{"formula": "Ti3TaRe4", "sg": "Im-3m", "xc": "r2SCAN, with independent particles", "film's extinction coefficient k at 365 nm": 2.64, "film's refractive index n at 365 nm": 4.14}
{"formula": "MgCd3Sb2As6", "sg": "P1", "xc": "r2SCAN+rVV10 with the gap of HSE06, with independent particles", "film's extinction coefficient k at 365 nm": 2.96, "film's refractive index n at 365 nm": 3.72}
{"formula": "Ca3LaGe4", "sg": "Imm2", "xc": "r2SCAN, with independent particles", "film's extinction coefficient k at 365 nm": 2.70, "film's refractive index n at 365 nm": 2.86}
{"formula": "C11b tungsten silicide", "xc": "r2SCAN, with independent particles", "film's extinction coefficient k at 365 nm": 2.44, "film's refractive index n at 365 nm": 4.51}
{"formula": "TiTa2O3", "sg": "P4/mmm", "xc": "r2SCAN+U, with independent particles", "film's extinction coefficient k at 365 nm": 2.00, "film's refractive index n at 365 nm": 2.02}
{"formula": "TaGeAs", "sg": "C2/m", "xc": "r2SCAN, with independent particles", "film's extinction coefficient k at 365 nm": 2.33, "film's refractive index n at 365 nm": 3.51}
{"formula": "DySb3Se4S2", "sg": "P21/m", "xc": "r2SCAN with the gap of HSE06, with independent particles", "film's extinction coefficient k at 365 nm": 2.56, "film's refractive index n at 365 nm": 3.77}
{"formula": "TaPtGa", "sg": "Cmcm", "xc": "r2SCAN, with independent particles", "film's extinction coefficient k at 365 nm": 2.56, "film's refractive index n at 365 nm": 2.77}
{"formula": "Sc4MgO", "sg": "C2/c", "xc": "r2SCAN, with independent particles", "film's extinction coefficient k at 365 nm": 1.98, "film's refractive index n at 365 nm": 1.72}
{"formula": "MgHf3N4", "sg": "Pm-3m", "xc": "r2SCAN, with independent particles", "film's extinction coefficient k at 365 nm": 0.12, "film's refractive index n at 365 nm": 1.99}
{"formula": "Ta3Nb3V2Ir8Ge8", "sg": "P-4", "xc": "r2SCAN with the gap of HSE06, with independent particles", "film's extinction coefficient k at 365 nm": 2.46, "film's refractive index n at 365 nm": 4.06}
{"formula": "Sr2NiZn2As3", "sg": "P63/mmc", "xc": "r2SCAN, with independent particles", "film's extinction coefficient k at 365 nm": 1.60, "film's refractive index n at 365 nm": 3.24}